Calculated properties

## GeTe in #160, polar rhombohedral structure, in biaxial tension in (10-10), equal strains in the plane, free along its normal
r²SCAN results
remark: past the first instability in r2SCAN
in-plane normal stress (along [-12-10], at the highest stress, positive in tension): 6.24 GPa
in-plane normal stress (perpendicular to [-12-10] in the plane, at the highest stress, positive in tension): 1.35 GPa
shortest Ge-Te distance (among the unstrained crystal's neighbours, at the highest stress): 2.7 Å
longest Ge-Te distance (among the unstrained crystal's neighbours, at the highest stress): 3.96 Å